Formula, Space group, Theory, Remark, Result
Tb3Si2O6Cl5, C2/m, DFT-r2SCAN, has imaginary modes, largest imaginary phonon frequency -113 cm⁻¹; ω_max 1152 cm⁻¹; frequency of the highest longitudinal optical (LO) mode at the Γ point 1152 cm⁻¹
tetragonal Ca₄BiSbS, I4mm, r2SCAN+rVV10, has imaginary modes, largest imaginary phonon frequency -53 cm⁻¹; ω_max 441 cm⁻¹; frequency of the highest longitudinal optical (LO) mode at the Γ point 441 cm⁻¹
Ca3Fe3SbSi2O14, P321, r2SCAN+U, has imaginary modes, largest imaginary phonon frequency -38 cm⁻¹; ω_max 1019 cm⁻¹; frequency of the highest longitudinal optical (LO) mode at the Γ point 1010 cm⁻¹
tetragonal AgMn₂SnSe₄, I4̄2m, r2SCAN+rVV10, has imaginary modes, largest imaginary phonon frequency -19 cm⁻¹
tetragonal Ca₅Ag₃, I4/mcm, DFT-r2SCAN, has imaginary modes, largest imaginary phonon frequency -13 cm⁻¹; ω_max 192 cm⁻¹
ZnTaO3, P-1, DFT-r2SCAN, has imaginary modes, largest imaginary phonon frequency -64 cm⁻¹; ω_max 978 cm⁻¹
monoclinic Sr₃NbO₆, P2₁/c, DFT-r2SCAN, has imaginary modes, largest imaginary phonon frequency -209 cm⁻¹
SrF4, C2/m, DFT-r2SCAN, has imaginary modes, largest imaginary phonon frequency -20 cm⁻¹; ω_max 636 cm⁻¹
orthorhombic LaBeH₅, Imm2, DFT-r2SCAN, has imaginary modes, largest imaginary phonon frequency -643 cm⁻¹
Tl5Te2Cl, I4/mcm, r2SCAN+rVV10, has imaginary modes, largest imaginary phonon frequency -20 cm⁻¹
orthorhombic Al₂SnS₄, Cccm, DFT-r2SCAN, has imaginary modes, largest imaginary phonon frequency -66 cm⁻¹; ω_max 519 cm⁻¹; frequency of the highest longitudinal optical (LO) mode at the Γ point 512 cm⁻¹
Cs2As2OF10, P21/m, DFT-r2SCAN, has imaginary modes, largest imaginary phonon frequency -21 cm⁻¹; ω_max 867 cm⁻¹; frequency of the highest longitudinal optical (LO) mode at the Γ point 867 cm⁻¹
monoclinic SrCoWO₆, C2, r2SCAN+U, has imaginary modes, largest imaginary phonon frequency -24 cm⁻¹; ω_max 803 cm⁻¹
trigonal BaSrGa₄O₈, P3̄1m, DFT-r2SCAN, has imaginary modes, largest imaginary phonon frequency -33 cm⁻¹; ω_max 891 cm⁻¹; frequency of the highest longitudinal optical (LO) mode at the Γ point 891 cm⁻¹
tetragonal GdTaO₄, I4₁/a, DFT-r2SCAN, has imaginary modes, largest imaginary phonon frequency -16 cm⁻¹; ω_max 836 cm⁻¹
cubic Ba₂HfTiS₆, Fm3̄m, DFT-r2SCAN, has imaginary modes, largest imaginary phonon frequency -87 cm⁻¹; ω_max 453 cm⁻¹
orthorhombic BiMgZnO₄, Imma, DFT-r2SCAN, has imaginary modes, largest imaginary phonon frequency -265 cm⁻¹
SrHfO3, Cmcm, DFT-r2SCAN, has imaginary modes, largest imaginary phonon frequency -77 cm⁻¹; ω_max 824 cm⁻¹
trigonal BiScWO₆, P3̄1c, DFT-r2SCAN, has imaginary modes, largest imaginary phonon frequency -80 cm⁻¹; ω_max 796 cm⁻¹
rhombohedral CaMg₂Cl₆·12H₂O, R3̄, r2SCAN+rVV10, has imaginary modes, largest imaginary phonon frequency -229 cm⁻¹; ω_max 3788 cm⁻¹; frequency of the highest longitudinal optical (LO) mode at the Γ point 3788 cm⁻¹
tetragonal Sr₂CrWO₆, I4/mmm, r2SCAN+U, has imaginary modes, largest imaginary phonon frequency -96 cm⁻¹; ω_max 872 cm⁻¹
monoclinic Cr₂Ti₂O₇, C2/m, r2SCAN+U, has imaginary modes, largest imaginary phonon frequency -47 cm⁻¹; ω_max 1067 cm⁻¹; frequency of the highest longitudinal optical (LO) mode at the Γ point 1067 cm⁻¹
cubic Sr₂NiZrO₆, Fm3̄m, r2SCAN+U, has imaginary modes, largest imaginary phonon frequency -51 cm⁻¹; ω_max 810 cm⁻¹
monoclinic Sr₂CaF₇, C2/m, DFT-r2SCAN, has imaginary modes, largest imaginary phonon frequency -436 cm⁻¹